{"formula": "HfO2(001) (monoclinic, clean surface)", "case": "surface Hf atom (bonded to 4 O, and to 2 O of the adsorbate; 0.8 Å below the adsorbate-free surface's top heavy atom) beside intact adsorbed Mo(CO)6, adsorbed at a surface density of 0.95 × 10¹⁴ per cm²", "xc": "r2SCAN on r2SCAN+rVV10 geometries", "remark": "the surface is metastable, as it has a lower form; a bond of the surface opens; less sure, as electrons probably drifted into a level that the hole pulls down", "Bader atomic charge q(Hf) in the core-hole final state, hole charge counted [e]": 2.72}